| crystal | symmetry | functional | elastic constant C11 [GPa] | elastic constant C12 [GPa] | elastic constant C13 [GPa] | elastic constant C22 [GPa] | elastic constant C23 [GPa] | elastic constant C33 [GPa] |
|---|---|---|---|---|---|---|---|---|
| Ba2Nd2Fe4O11 (barium neodymium iron oxide) | No. 65 | r2SCAN+U | 265 | 97.9 | 133 | 256 | 97.1 | 257 |